DFT results

At the DFT-r2SCAN level, SrLaPdAu [Amm2] shows an enthalpy of formation of -0.79 eV/atom.
According to r²SCAN+rVV10, Bi4PdRh3Sr2 [P-4m2] has an enthalpy of formation of -0.50 eV/atom.
According to r²SCAN+U, NaFeIn2F6 [Fm-3m] has an enthalpy of formation of -2.39 eV/atom.
According to DFT-r2SCAN, RhSrZn [Pnma] has an enthalpy of formation of -0.36 eV/atom.
According to DFT-r2SCAN, BBaF2InO3 [P6_3/m] has an enthalpy of formation of -2.93 eV/atom.
According to DFT-r2SCAN, Ni12Si3V [P4/mmm] has an enthalpy of formation of -0.38 eV/atom.
According to r²SCAN+U, H2MnNpO6 [P-1] has an enthalpy of formation of -1.92 eV/atom.
At the r²SCAN+rVV10 level, Se6Sn5Sr [C2/m] shows an enthalpy of formation of -0.74 eV/atom.
At the DFT-r2SCAN level, Ca2InPt4Si3 [P-4m2] shows an enthalpy of formation of -0.93 eV/atom.
According to r²SCAN+rVV10, NdBi3O4Br4 [Amm2] has an enthalpy of formation of -1.78 eV/atom.
At the DFT-r2SCAN level, As2BaIr2 [C2/c] shows an enthalpy of formation of -0.73 eV/atom.
At the DFT-r2SCAN level, In4Sn3 [R-3m] shows an enthalpy of formation of 0.07 eV/atom.
According to r²SCAN+rVV10, Cs2MoNiSe4 [Fddd] has an enthalpy of formation of -0.95 eV/atom.
According to DFT-r2SCAN, In9Pt13 [C2/m] has an enthalpy of formation of -0.53 eV/atom.
According to r²SCAN+rVV10, S6Sn2TaTl3 [C2/m] has an enthalpy of formation of -0.69 eV/atom.
According to DFT-r2SCAN, SrYAuSe2S [Cmcm] has an enthalpy of formation of -1.73 eV/atom.